r2SCAN shifted to the HSE06 gap gives hawleyite (cadmium monosulfide) a refractive index extrapolated to infinite wavelength of 2.29, an electronic dielectric constant of 5.24, a n(589 nm) of 2.57, an energy at which direct absorption first reaches 1 per micrometre of 2.12 eV, a calculated blueshift of the absorption onset from the bandgap of 0.02 eV and an energy at which direct absorption first reaches 10 per micrometre of 3.34 eV. In experiments on it, the refractive index is 2.5 (hawleyite, at 589 nm) and the electronic permittivity is 5.27 (zincblende).
DFT (r2SCAN) predicts that rhombohedral Ca3Ag2InAl6 (R-3m) has a nearest-neighbour bond length d(Ag–Al) of 2.68 Å, a nearest-neighbour bond length d(In–Al) of 2.90 Å, a nearest-neighbour bond length d(Ca–Ag) of 3.26 Å and a nearest-neighbour bond length d(Ca–Al) of 3.29 Å.
r2SCAN+rVV10 predicts that orthorhombic Cs3NaTe2 (Ibam) has a splitting of the top two valence bands of 0.00 eV.
DFT (r2SCAN) predicts that YScHg (P21/m) has a mean atomic volume of 25.4 Å³/atom.
r2SCAN+rVV10 gives hexagonal VMoSe2S2 (P-6m2) an inverse volume compressibility of 36.4 GPa.
DFT (r2SCAN) gives tetragonal spinel zinc orthogermanate a hole effective mass in the ab plane of 1.5 m₀.
hybrid DFT (HSE06) predicts that rhombohedral CoCrN2 (R3m) has a calculated band-gap energy of 0.00 eV.
DFT (r2SCAN) gives tetragonal La3Pt2B2N3 (I4/mmm) a density of states at the Fermi level of 0.22 per eV per atom.
DFT (r2SCAN) predicts that Cu2GeO3 (Imm2) has a density of 5.79 g cm⁻³.
DFT (r2SCAN) gives tetragonal MgPd5Ga2 (I4/mmm) a real relative permittivity (n² − k²) at 633 nm of -11 and an imaginary part of the dielectric function at 633 nm of 24.
r2SCAN+rVV10 predicts that B2 thorium monoantimonide has an interband part of Im ε(ω) at a photon energy of 3 eV of 20 and an interband part of Im ε(ω) at a photon energy of 5 eV of 11.
hybrid DFT (HSE06) predicts that tetragonal HfZr2Au4Sn4 (I-42m) has a calculated band-gap energy of 0.54 eV.
DFT (r2SCAN) predicts that monoclinic Sc3Mg2Pd2 (C2/m) has an average net Bader charge per Sc atom of 1.20 e, an average net Bader charge per Mg atom of 0.97 e and an average net Bader charge per Pd atom of -2.77 e.
DFT (r2SCAN) predicts that Ca2ZnRhO6 (C2/m) has a nearest-neighbour bond length d(Rh–O) of 1.92 Å, a nearest-neighbour bond length d(Zn–O) of 2.03 Å and a nearest-neighbour bond length d(Ca–O) of 2.30 Å.
DFT (r2SCAN) predicts that rhombohedral NaBa3PdO6 (R-3c) has an electric field gradient V_zz at Na of -1.65 ×10²¹ V/m², a sodium electric field gradient (EFG) asymmetry parameter of 0.00, a modulus of the sodium nuclear quadrupole coupling e²Qq/h of 4.14 MHz, a highest Na NQR frequency of 2.07 MHz, an electric field gradient V_zz at Ba of -11.9 ×10²¹ V/m² and a barium electric field gradient (EFG) asymmetry parameter of 0.74.
DFT (r2SCAN) predicts that tetragonal Mg2Au6Ga (P4_2/mnm) has a shear modulus of 21.1 GPa, a tensile modulus of 59.8 GPa, a Poisson's coefficient ν of 0.42, a density of 14 g cm⁻³, an inverse volume compressibility of 119 GPa and a universal anisotropic index of 0.51.
DFT (r2SCAN) predicts that hexagonal SrNi2Ga9 (P6/mmm) has an average QTAIM atomic volume of Sr of 20.5 Å³, an average QTAIM atomic volume of Ni of 13.6 Å³ and an average QTAIM atomic volume of Ga of 18.1 Å³.
DFT (r2SCAN) predicts that BaMgRh2 (R-3m) has a ΔE_f of -0.27 eV/atom.
DFT (r2SCAN) predicts that triclinic Bi6Ti3MoO18 (P1) has a ratio of bulk to shear moduli (K/G) of 1.46, a longitudinal acoustic velocity of 4.13 km s⁻¹, a transverse wave speed c_T of 2.47 km s⁻¹, a Debye sound velocity v_D of 2.74 km s⁻¹, a Debye temperature of 345 K and a lower limit of lattice thermal conductivity of 0.91 W/m-K.
r2SCAN + spin-orbit coupling gives Ca4AsI5 (C2/m) a band gap E_g including spin-orbit coupling (r2SCAN) of 2.24 eV.
DFT (r2SCAN) gives tetragonal ScNi2Cu (I4/mmm) an interband part of Im ε(ω) at a photon energy of 0.5 eV of 17, an interband part of Im ε(ω) at a photon energy of 0.75 eV of 28, an interband part of Im ε(ω) at a photon energy of 1 eV of 43, an interband part of Im ε(ω) at a photon energy of 1.25 eV of 40, an interband part of Im ε(ω) at a photon energy of 1.5 eV of 38 and an interband part of Im ε(ω) at a photon energy of 2 eV of 23.
DFT (r2SCAN) predicts that tetragonal ZrPd9Al2 (P4/mmm) has a density of states at the Fermi level of 0.52 per eV per atom.
DFT (r2SCAN) predicts that Hf4Ru5In (P4/mmm) has an interband part of Im ε(ω) at a photon energy of 3 eV of 20 and an interband part of Im ε(ω) at a photon energy of 5 eV of 12.
DFT (r2SCAN) gives hexagonal Sc2BiAs (P6_3/mmc) an electric field gradient V_zz at Sc of -0.85 ×10²¹ V/m², a scandium electric field gradient (EFG) asymmetry parameter of 0.00, a modulus of the scandium nuclear quadrupole coupling e²Qq/h of 4.54 MHz, a highest Sc NQR frequency of 0.972 MHz, an electric field gradient V_zz at Bi of -11.2 ×10²¹ V/m² and a bismuth electric field gradient (EFG) asymmetry parameter of 0.00.